compound & symmetry & system & functional & result \\
\hline
sodium sulfite & P$\bar{3}$ & (0001) surface plane & r2SCAN meta-GGA & ionization energy 4.46 eV \\
HgSnSe & Cmme & - & G₀W₀@r²SCAN & lifetime of electrons at 2 eV by G0W0 12.6 fs; inelastic mean free path of electrons at 2 eV by G0W0 13.0 nm; inelastic mean free path of electrons at 5 eV by G0W0 2.2 nm; lifetime of holes at 2 eV by G0W0 18.2 fs; inelastic mean free path of holes at 2 eV by G0W0 12.0 nm \\